First-principles data

DFT (PBEsol) run on tetragonal Zr2TiRh3 (space group P4/mmm) (remark: without LO-TO splitting) finished: top optical phonon = 252 cm⁻¹
PET-MAD-S 1.6 (machine-learned potential) run on rhombohedral KTlBa2Br6 (space group R3), on the lattice of KTlPb2Br6 (remark: without LO-TO splitting) finished: top optical phonon = 158 cm⁻¹